Calculated properties

TiMg₂GeO₆ (R3), constrained to the Mg₂SnGeO₆ lattice / GGA-PBEsol / mean electron effective mass: 1.19 m_e